Crystal  Case  Functional  Remark  Core-level Si 2p3/2 binding-energy shift (relative to Si bonded to 2 H and 2 N in gaseous SiH2(NEt2)2) [eV]  Initial-state part of the Si 2p3/2 shift (relative to Si bonded to 2 H and 2 N in gaseous SiH2(NEt2)2) [eV]  Final-state (screening) part of the Si 2p3/2 shift (relative to Si bonded to 2 H and 2 N in gaseous SiH2(NEt2)2) [eV]
α-cristobalite SiO₂(101) surface with 4.9 single silanol groups per nm²  Si atom (in C4H12NOSi; bonded to H, O and N, and to O of the surface) of the adsorbed product of the step O-SiH2(NEt2)* + N2O → O-SiH(NEt2)(OH)* + N2 (earlier: SiH2(NEt2)2 binds at O-H and loses NEt2 as HNEt2), coverage 0.61 per nm²  r²SCAN ΔSCF on r²SCAN+rVV10 geometries  not checked against measurements; the product may have lower forms  1.44  1.68  -0.24